Computed values

LDA run on wolframite-type MnMoO4 finished: largest spin moment on one atom = 4.279 μB
r²SCAN run on Ag2 As1 Ca1 P1 Sr1 in P-3m1, 2 + 2 superlattice finished: volume = 23 Å³/atom
r²SCAN run on Ca1 O2 Rh2 Sr1 in P-4m2, 1 + 1 superlattice finished: volume = 17 Å³/atom
B3LYP run on InGaP2 in P3m1, 3 + 3 superlattice finished: computed band gap = 1.7 eV; vs observed: Ga0.5In0.5P (alloy, F-43m): band gap 1.9 eV (298 K, direct, random alloy (disordered Ga/In))
SevenNet-0 (machine-learned potential) run on Al2 Te3 in I41md finished: volume = 36 Å³/atom
PET-OMAD-S (machine-learned potential) run on Cd1 S6 Zn5 in R3 finished: volume = 20 Å³/atom
GGA-PBEsol run on Fe3 Ge2 Mn3 in Pmmm, 1 + 1 superlattice (remark: doubtful) finished: energy of formation = -0.1 eV/atom
SOGGA run on B3 Mo2 in Cmcm finished: density of states within about 0.4 eV of the Fermi level = 0.414 states/eV per atom
r²SCAN-L run on Cs1 Ni1 Se2 Tl1 in Imm2 (remark: doubtful: it includes the strain energy of another functional's geometry) finished: energy of formation = -0.6 eV/atom
GW (G0W0@HSE06) run on Al2 Br1 Cl1 S1 Se1 in Pm, 2 + 2 superlattice finished: median energy of the optical transitions = 9.716 eV
LDA run on Sr2Ag2AsBi in P3m1 finished: computed band gap = 0.0 eV
r²SCAN run on Lu6InPbC2 in P4/mmm, 1 + 1 superlattice finished: volume = 22 Å³/atom